Calculations on Ba2YCu3O8 [P4/mmm] (biaxial ε_∥ = -3%, (001) plane) with DFT (PBEsol) yield a calculated band gap of 0.0 eV. With PET-MAD-S 1.6 (machine-learned potential), we obtain for ScGa2AlN4 [Pm] a formation energy from the elements of -1.2 eV per atom.